Calculated properties

| compound | space group | method | remark | mixing enthalpy with respect to Cm Sr2Ge4Sb3As and Cm Sr2Pb4Sb3As [meV atom⁻¹] |
|---|---|---|---|---|
| Pb3Sr2GeSb3As | Cm | LAK | doubtful: it includes the strain energy of another functional's geometry | -0.153 |